Calculated properties

* BaCaNbO6Ti [#99], at 15 GPa: DFT-PBE lattice parameter a 3.925 Å, cell parameter along the c axis 7.828 Å, density 5.704 g/cm³, average distance from each atom to its closest neighbor 2.087 Å, shortest Ba–neighbor distance in the first coordination shell 2.775 Å, maximum first-shell bond length around barium 2.869 Å